DFT results

gaseous VBr3, name: vanadium tribromide
functional: ωB97M-V//ωB97X-D3(BJ)
remark: not checked against measurements
vertical EA: 2.85 eV
adiabatic EA: 3.33 eV
VDE (anion): 3.76 eV